Simulation summary

1. RhCoCs2S4 (space group Imm2): DFT (PBEsol) (remark: doubtful: the cell and its end members may not have kept one structure) energy of mixing ΔE_mix (reference states: CsCoS2 and CsRhS2, both in space group Immm) 9.173 meV per atom